## α-cristobalite SiO2(101) with a single-silanol density of 4.9 nm⁻², reaction In-O-H* + ZrCl4 → In-O-ZrCl3* + HCl (next cycle's ligand exchange; following O-H* + InMe3 → O-InMe2* + CH4 and then O-InMe2* + H2O → O-InMe(OH)* + CH4 and then O-InMe(OH)* + H2O → O-In(OH)2* + CH4; the grafted In is bonded to one O and one OH of the surface), calculated in a cell of 1.63 square nanometers
transition-state theory on rev-vdW-DF2//r2SCAN+rVV10 results
remark: r2SCAN+rVV10 missed its lab check on barriers; a lower path may exist; the products lie above the transition state; the starting surface has a lower form
log10 of the rate constant of crossing the barrier in s⁻¹ (from the adsorbed state, 100 °C): -0.5
log10 of the rate constant of crossing the barrier in s⁻¹ (from the adsorbed state, 200 °C): 2.4
log10 of the rate constant of crossing the barrier in s⁻¹ (from the adsorbed state, 300 °C): 4.4
log10 of the rate constant of crossing the barrier in s⁻¹ (from the adsorbed state, 400 °C): 5.7

## amorphous oxide with a metal composition of In:Ga:Zn = 1:3:6, O atom (neighbours Ga at 1.84 Å (which has 4 O), Ga at 1.89 Å (4 O), Zn at 2.01 Å (5 O)), no defects, quench #5, broadening = 1 eV, energy calibrated to expt. ZnO peak
r2SCAN with half a core hole results
remark: not checked against measurements; a learned potential made the glass
peak cross-section of the O K-edge absorption (1st of 2 peaks): 1.41 Mb
peak cross-section of the O K-edge absorption (2nd of 2 peaks): 0.67 Mb

## monoclinic HfO2 (#14), Cu interstitial next to an Al substitutional on Hf, charge -2, atom: Cu with 3 O at 1.93 to 2.51 Å, 1 Al at 2.56 Å and 3 Hf at 2.56 to 2.75 Å, part of the defect
PBEsol ΔSCF on r2SCAN geometries results
remark: such values missed their lab check, which had only other elements
core-level Cu 2p binding-energy shift (relative to Cu on Hf's site at charge -3): 1.76 eV

## W(CO)6/hydroxylated β-Ga2O3(010) with terminal and bridging OH coverages of 5.8 and 5.8 nm⁻² respectively, molecular adsorption, coverage 0.73 nm⁻²
r2SCAN+rVV10 results
net Bader charge on the adsorbate: -0.01 e
vacuum level shift on adsorption: 0.02 eV

## Hf0.5Zr0.5O2/SiO2 on Si(001), O atom (bonded to 1 H at 0.97 Å, 1 Si at 1.68 Å and 1 Zr at 2.36 Å; bonded to the added H; 0.3 Å into the amorphous Hf0.5Zr0.5O2 from the SiO2/Hf0.5Zr0.5O2 interface nearest the channel's lower face) at interstitial H (charge +1; 1.0 Å into the amorphous Hf0.5Zr0.5O2 from the SiO2/Hf0.5Zr0.5O2 interface nearest the channel's lower face) in a stack
HSE06 results
remark: one small model of the interface
intrinsic-atomic-orbital (IAO) charge of O (ground state): -0.81 e

## oxygen atom adsorbed on the (111) surface of platinum, most favorable site of the most weakly adsorbed atom at a surface coverage of 4.2 O atoms per nm² (2 per supercell), the rest left on the surface
rev-vdW-DF2 results
height of O above the clean surface's top atoms: 1.20 Å
distance from O to the nearest Pt: 2.03 Å
distance from O to the nearest other O of the layer: 2.96 Å
Bader charge of O: -0.65 e

## gas-phase dissociative electron attachment e⁻ + FeCpEt(CO)2 → FeEt(CO)2 + Cp⁻
ωB97M-V//ωB97X-D3(BJ) results
remark: not checked against measurements
thermochemical threshold energy at 0 K: 1.46 eV

## interstitial oxygen near the interface between amorphous Al2O3 and the underlying amorphous SiO2, 0.3 Å into the amorphous SiO2 from interface 2, bonded to 1 Al + 1 O + 1 Si at charge 0, bonded to 3 Al at charge -2
r2SCAN results
remark: one site in one model; its depth differs with its charge; the same calculation in HSE06 missed its lab check
transition level above valence band of amorphous Al2O3 (0/-2): 0.98 eV

## α-In2Se3-like Al2Se3 homobilayer in AcBbA BcCaB registry (bottom layer tetrahedral side up, top layer tetrahedral side down), stacking listed bottom to top, anions in uppercase
rev-vdW-DF2 with spin-orbit coupling results
remark: not checked against measurements
mean electrostatic potential at the upper layer's atoms minus the lower's: 0.9 mV

## perovskite CaTiO3 with 1 La and 1 Na both substituting for Ca per 8 formula units, lowest-energy configuration found, zero stress, space group Pm, pseudocubic axes a ≤ b ≤ c, single-domain response at 0 K and constant strain
LDA results
remark: the same calculation in r2SCAN+rVV10 missed its lab check; the perovskite cell's tilts and polarity may come from its cation order; the cell is polar, so this may be a frozen ferroelectric's response; r2SCAN+rVV10 overestimates undoped CaTiO3's permittivity
lowest principal static permittivity: 115
middle principal static permittivity: 133
highest principal static permittivity: 174

## dissociation of adsorbed Mo(NH)I3 into adsorbed MoNI3 and H on Mo/N-terminated β-Mo2N(001)
r2SCAN+rVV10//rev-vdW-DF2 results
remark: the same calculation in rev-vdW-DF2 missed its lab check; the program warned about an electronic state; further bonds break past the saddle
activation barrier from the adsorbed reactant: 1.05 eV

## splitting of SiH3N(CH3)2* into N(CH3)2* and SiH3* on the silicon-terminated (10-12) face of TaSi2 already carrying 7.9 adsorbed chlorine atoms per square nanometer, 1.53 nm² of surface per periodic cell
rev-vdW-DF2 results
remark: the layer has a lower arrangement that the search missed; the surface itself rearranges; the layer rearranges into a higher form than its reference, and a lower one may exist; may include a further rebuilding of the surface
N-Si distance in the transition state (breaking bond): 2.68 Å
magnitude of the transition state's imaginary frequency (rigid slab): 139 cm-1
net Bader charge on the adsorbate in the transition state: -0.99 e
zero-point correction to the forward barrier: -0.09 eV

## La2O3(0001) (hexagonal, hydroxylated, 10.0 OH/nm²), Hf atom (in C4H13HfN2O; bonded to O and 2 N, and to 3 O of the surface) of the adsorbed product of the step O-Hf(NMe2)3* + H2O → O-Hf(NMe2)2(OH)* + HNMe2 (earlier: Hf(NMe2)4 binds at O-H and loses NMe2 as HNMe2), adsorbate coverage of 0.83 per nm²
r2SCAN+rVV10 results
remark: one of several forms of this termination; the surface is metastable, as it has a lower form; the product may have lower forms
bond length Hf-O: 2.08 Å
shortest bond length Hf-N: 2.08 Å
longest bond length Hf-N: 2.17 Å
shortest bond length Hf-O (to the surface): 1.99 Å
longest bond length Hf-O (to the surface): 2.35 Å
height above the adsorbate-free surface's top heavy atom: 1.2 Å

## clean Ir(111), band of the antisymmetric Co-C stretch of CH bonded to two C and Co (2 modes per cell) at the reacting site after the step CoCp(CO)2 → Co(C5H5)(CO)* + CO*, cell covering 1.0 square nanometres
rev-vdW-DF2 results
remark: not checked against measurements; the product may have lower forms
infrared intensity (per cell, field normal to the surface): 1.0 km/mol

## amorphous In-Ga oxide (In:Ga = 2:1), Ga atom (bonded to 4 O; 2.80 Å from the defect) at interstitial H (charge -1; as a hydroxyl; nearest metals In at 2.6 Å, In at 2.6 Å, Ga at 2.8 Å, Ga at 2.9 Å and In at 2.9 Å)
r2SCAN results
remark: such values missed their lab check; a learned potential made the glass; it may ionize in a larger cell; metals trap two of the electrons, and in HSE06 such forms are almost never as stable as charge +1; includes a lasting rearrangement of the glass
quadrupole coupling C_Q of ⁷¹Ga: -11.7 MHz
field-gradient asymmetry η: 0.89

## clean (100) surface of TiN, surface Ti atom (bonded to 5 N, and to O of the adsorbate; 0.1 Å below the adsorbate-free surface's top heavy atom; one of 3 alike) beside intact adsorbed Si(nPr)(OMe)3, adsorbate coverage of 0.56 per nm²
PBEsol ΔSCF on r2SCAN+rVV10 geometries results
remark: its lab check passed, but had no case like this
core-level Ti 2p3/2 binding-energy shift (relative to the substrate's own line): 0.13 eV

## aqueous-phase attack of the HF2⁻ ion that cleaves the Si–N bond of Si(OH)3-NH2 (a cluster representing silicon nitride), microsolvated by 2 extra waters, 1 mol/L etchant, associative route
DLPNO-CCSD(T)/CBS//B3LYP-D4 plus ωB97M-V/SMD solvation results
remark: this method missed its lab check; the change with temperature is unreliable; ωB97M-V's Si-N barriers are far below those from measured etch rates
log10 of the Eyring rate per bond in s⁻¹ (80 °C, 1 mol/L of etchant): 4.4

## a single H adatom on bare monoclinic ZrO2(-111)
r2SCAN+rVV10 results
remark: may depend on the cell and k-mesh
distance to the nearest O atom (at the easiest hop's saddle): 1.19 Å
height above the clean surface's outermost atom (at the easiest hop's saddle): -0.12 Å
Bader charge (at the easiest hop's saddle): 0.58 e
magnitude of its Hirshfeld spin moment (at the easiest hop's saddle): 0.00 μB

## GaN, F interstitial next to a Zn substitutional on Ga, charge 0, C1 symmetry, atom: the defect's F, with 1 N and 1 Zn as neighbours
r2SCAN results
remark: the structure may be metastable in r2SCAN
bond angle N-F-Zn: 138 degrees

## aqueous oxidation of the Si-Sb bond of SiH2(OH)-SbH2 (a cluster model of antimony-doped silicon) by H2O2 with F⁻, nonconcerted oxidation, 3 additional explicit H₂O, 1 M preformed etchant complex
ωB97M-V/SMD//B3LYP-D4 results
remark: this method missed its lab check; the vibrations don't confirm a saddle
Gibbs energy of the second transition state relative to the separated reactants (Si-Sb breaks, 25 °C): 53.4 kJ/mol

## O vacancy in the vicinity of the a-InGaZnO4/a-Al2O3 interface, depth in a-Al2O3 = 1.2 Å, relative to interface 1
HSE06 results
remark: one site in one model; one charge is only metastable; the defect moves or rebonds away from this site; includes a wider rearrangement of the stack; a lower structure may be missing; this method missed its lab check
transition level above valence band of amorphous InGaZnO4 (+2/+1): 4.45 eV
transition level above valence band of amorphous InGaZnO4 (+2/0): 3.41 eV

## a single P adatom on monolayer MoTe2
transition-state theory on rev-vdW-DF2 with r2SCAN+rVV10's prefactor results
remark: the same calculation in r2SCAN+rVV10 missed its lab check on barriers
rate per path of hopping in the easiest direction (25 °C): 8.9e+08 s⁻¹
rate per path of hopping in the easiest direction (100 °C): 3.5e+09 s⁻¹
rate per path of hopping in the easiest direction (250 °C): 1.7e+10 s⁻¹
rate per path of hopping in the easiest direction (400 °C): 4.1e+10 s⁻¹

## Si vacancy holding 3 added H near the SiO2-on-Si(001) interface (model 2), depth in Si = 2.7 Å, relative to interface 1
HSE06 results
remark: one site in one model
net spin moment (charge state +1): 0.00 μB

## bare C54-phase TiSi2(001), surface Si atom (bonded to 4 Ti, and to Hf of the adsorbate; 0.1 Å above the adsorbate-free surface's top heavy atom) beside intact adsorbed HfCp(NMe2)3, adsorbate coverage of 0.64 per nm²
RPBE ΔSCF on r2SCAN+rVV10 geometries results
remark: its lab check passed, but had no case like this; the thin slab distorts; the surface is metastable, as it has a lower form; partly dissociated, with a bond stretched by over 18%; at best metastable, as a reacted form is lower
core-level Si 2p3/2 binding energy (from the Fermi level, calibrated to one measured line): 99.17 eV
core-level Si 2p3/2 binding-energy shift (relative to the substrate's own line): 0.09 eV

## indium gallium oxide (amorphous, 1 In per 1 Ga), Ga atom (bonded to 4 O; 2.67 Å from the defect) at an O vacancy with one H 2.6 Å away (charge -1; as H on metal; the missing O was bonded to 2 In and 1 Ga; the metals nearest to the vacant site are Ga at 1.6 Å, In at 1.9 Å, In at 2.0 Å, Ga at 3.6 Å and In at 3.7 Å)
r2SCAN results
remark: not checked against measurements; a learned potential made the glass; metals trap two of the electrons, and in HSE06 such forms are almost never as stable as charge +1; without the cell's charged background, about 0.2 eV higher per unit of positive charge; with the core hole its sign may differ
initial-state Ga 1s binding-energy shift (relative to its element's mean in the defect-free film): -0.04 eV
initial-state Ga 1s binding-energy shift (relative to the same atom without the defect): -0.15 eV

## Al3GaP4 (#215), Co interstitial, atomically ordered alloy
HSE06 results
remark: a lower state may be missing; this method missed its lab check
highest stable charge: 1 e
lowest stable charge: 0.00 e

## interstitial Cl inside the layer in free-standing monolayer ZrNCl (β)
rev-vdW-DF2 results
remark: the same atoms are lower as another defect; its charges may be different centres; such values missed their lab check
transition level above valence band (+2/+1): -0.49 eV
transition level below conduction band (+2/+1): 2.40 eV
transition level relative to the vacuum level (+2/+1): -7.37 eV
transition level above valence band (+1/0): 1.00 eV
transition level below conduction band (+1/0): 0.92 eV
transition level relative to the vacuum level (+1/0): -5.88 eV

## MgO, Ti substitutional on Mg next to a Na substitutional on Mg, charge 0, spin 1/2, about Cs symmetry, nucleus: O with 1 Ti at 1.98 Å, 4 Mg at 2.04 to 2.22 Å and 1 Na at 2.24 Å, 1.98 Å from the atom with the most spin
PBEsol on HSE06 geometries results
isotropic ¹⁷O hyperfine coupling a: 2.46 MHz
axial ¹⁷O hyperfine coupling b (A∥ = a + 2b): 0.64 MHz
quadrupole coupling eQVzz/h of ¹⁷O: 1.06 MHz
net spin on the atom (in its Voronoi cell): -0.004 electrons

## gas-phase addition Mo((CH3)3CN)2Cl2 + HCl → Mo((CH3)3CNH)((CH3)3CN)Cl3
transition-state theory with Eckart tunneling on PW6B95-D3(BJ)//ωB97X-D3(BJ) results
remark: not checked against measurements; may be far slower at low pressure
log10 of the rate constant in cm³ molecule⁻¹ s⁻¹ (100 °C, high-pressure limit): -15.2
log10 of the rate constant in cm³ molecule⁻¹ s⁻¹ (200 °C, high-pressure limit): -14.9
log10 of the rate constant in cm³ molecule⁻¹ s⁻¹ (300 °C, high-pressure limit): -14.7
log10 of the rate constant in cm³ molecule⁻¹ s⁻¹ (400 °C, high-pressure limit): -14.5

## the aqueous equilibrium [Zr(OH)4(H2O)2] + C6H5NO2 ⇌ [Zr(C6H4NO2)(OH)3(H2O)] + 2 H2O, ligand, in any protonation state: picolinate
LC-ωPBE-D3(BJ)/SMD//B3LYP-D4 with no outer waters results
remark: not checked against measurements, and ωB97M-V/SMD's mean absolute error on binding constants is 9.3 log units
log10 of the equilibrium constant at 25 °C: 10.1

## SeZn, N substitutional on Se next to a Cl substitutional on Se, charge 0, Cs symmetry, local vibrational mode: the 4th highest of 4, mostly of atoms other than the defect's N
r2SCAN results
remark: may lie within the host's longitudinal optical band
harmonic wavenumber: 263 cm-1

## Si2H6* scission to SiH3SiH2* + H* on Si-terminated IrSi (011) (axis convention b < a < c) precovered by 8.9 Cl nm⁻², 1.57 nm² of surface per periodic cell
harmonic transition-state theory on r2SCAN+rVV10//rev-vdW-DF2 results
remark: the same calculation in rev-vdW-DF2 missed its lab check on clean surfaces' barriers
log10 of the forward rate constant in s⁻¹ (200 °C): 3.1
log10 of the forward rate constant in s⁻¹ (300 °C): 4.3
log10 of the forward rate constant in s⁻¹ (400 °C): 5.1
log10 of the backward rate constant in s⁻¹ (300 °C, per site at unit coverages): -11.2
log10 of the reaction probability per collision from the gas (300 °C, if the layer doesn't block it): -8.3